Simulation summary

1. amorphous indium gallium zinc oxide with an atomic ratio of In:Ga:Zn = 1:4:1, H atom (neighbours Zn at 2.04 Å (which has 5 O), Ga at 2.14 Å (5 O); nearest O at 2.18 and 2.36 Å) with the most spin in its sphere at interstitial H (charge 0; as H on metal; nearest metals Zn at 2.0 Å, Ga at 2.1 Å, Ga at 2.6 Å, Ga at 2.9 Å and Ga at 3.2 Å): HSE06 on r2SCAN geometries (remark: a learned potential made the glass; this form is never the stable one in HSE06) N_s↑ − N_s↓ in the atom's PAW sphere 0.308 electrons
2. elementary step AlH(CH₃)₂Cl* + Ir(CO)₃* → Ir(CH₃)(CO)₃* + AlH(CH₃)Cl* on Al/Ir-terminated IrAl(110): r2SCAN+rVV10//rev-vdW-DF2 (remark: this method puts whole depositions too far uphill; a bond is so stretched that an adsorbate may be little more than its pieces) reaction energy with each species adsorbed separately -0.19 eV